{"compound": "Si(111) terminated with one F per outermost Si atom", "system": "etch step (*Si)3Si• + Br2(g) → (*Si)3SiBr + Br(g) (the dangling bond taking Br from Br2), 1.15 nm² cell", "method": "r2SCAN+rVV10", "remark": "this method missed its lab check on barriers; no saddle was found; semilocal DFT tends to lower or remove radicals' barriers; the barrier from the intact adsorbed state is unknown", "activation barrier (from the start of the path) [eV]": 0.00, "overall barrier (largest rise from any state to a later one, desorption included) [eV]": 0.25}
{"compound": "α-quartz SiO2(0001) with 9.7 geminal OH groups per nm²", "system": "etch step (*O)2Si(OH)2 + SF4(g) → (*O)2SiF(OH) + SF3(OH)(g) (SF4 replacing OH), 1.44 nm² cell", "method": "RPBE//r2SCAN+rVV10", "remark": "r2SCAN+rVV10 missed its lab check on barriers", "activation barrier (from the adsorbed state) [eV]": 1.24, "transition-state energy (relative to the separated reactants) [eV]": 1.37, "reverse barrier (from the adsorbed products) [eV]": 1.26, "overall barrier (largest rise from any state to a later one, desorption included) [eV]": 1.37}